crystal & space group & system & functional & remark & substitution energy [eV] \\
\hline
La3Sb & Pm-3m & Si substituting for Sb, 1 in 8 & PBEsol & - & 1.32 \\
YTl$_{2}$BiS$_{4}$ & P2/m, No. 10 & Pb$_\text{Bi}$, site fraction 1/4 & PBEsol & - & 0.45 \\
Sn$_{2}$BiTaO$_{6}$ & R3, No. 146 & Sb$_\text{Sn}$ (site 2 of 2), site fraction 1/8 & rMS-RPBEl & doubtful: it includes the strain energy of another functional's geometry & 1.97 \\
Ba$_{5}$CrN$_{5}$ & C2/m, No. 12 & Si$_\text{N}$ (site 1 of 3), site fraction 1/20 & r²SCAN+rVV10+SOC & - & 2.64 \\
Tl$_{2}$ReCl$_{6}$ & Fm$\bar{3}$m, No. 225 & Cd$_\text{Tl}$, site fraction 1/8 & r²SCAN & not the ground state; doubtful: the cell's symmetry or starting geometry may have kept it from a lower structure & 1.80 \\
Sn$_{5}$Ge$_{3}$Si$_{4}$ & Pm, No. 6 & P$_\text{Sn}$ (site 5 of 5), site fraction 1/10 & HSE06 & - & 0.23 \\
CaPtAl$_{4}$ & P2$_{1}$/m, No. 11 & In$_\text{Al}$ (4-fold site), site fraction 1/16 & SCAN+rVV10 & doubtful: it includes the strain energy of another functional's geometry & 0.74 \\
magnesium orthogermanate & I4$_{1}$/amd, No. 141 & Ni$_\text{Mg}$, site fraction 1/8 & LDA & doubtful: it includes the strain energy of another functional's geometry & 4.74 \\